barium stannate (#74), Na_Ba, substituted fraction x = 1/6 by optB88-vdW (remark: doubtful: it includes the strain energy of another functional's geometry) -> ΔE_sub 5.4 eV
ZrTi₄ (#87), (101) slab, thickness t = 10.5 Å by GGA-PBEsol -> electronic density of states near the Fermi level (within about 0.2 eV) 1.462 states/eV per atom
CrRh₂ (#194), (0001) slab, thickness t = 19.1 Å by DFT-LDA -> electronic density of states near the Fermi level (within about 0.2 eV) 0.816 states/eV per atom
Zr₃S₄Se₂ (#164), vanadium at the zirconium position (next to 6 S), with 8.33% vanadium by DFT-LDA -> total spin magnetic moment of the cell 1.007 μB, largest on-site spin moment 1.059 μB